When the (310) surface plane of tetragonal ThIr4Pt8 (I4/mmm) is calculated with r2SCAN meta-GGA, the E_surf is 1.9 J/m2.

When the (0001) surface plane of trigonal In3Se3S (P-3m1) is calculated with r2SCAN+rVV10, the E_surf is 0.1 J/m2.

We ran r2SCAN meta-GGA on interstitial H in HfAs2 (Pnma) (remark: in a cell of 24 atoms) and found that its binding energy E_b of one inserted H atom is -1.17 eV and its change in cell volume induced by one extra hydrogen atom is 6.0 Å³.

We ran rev-vdW-DF2 on ZnS (Cmcm) and found that its heat of formation is -0.6 eV atom⁻¹. In the lab, ZnS (phase not stated) shows a formation enthalpy of -206 kJ/mol (298 K).